Calculated properties

[r2SCAN+SOC] YNbSi [P4/nmm], (001) surface, 15.4 Å film: electron work function = 2.4 eV
[WC] MgTiAu₄, (010) film, ~9 Å thick ({001} of the parent tetragonal lattice), outermost Au replaced by Ag: electron work function = 4.2 eV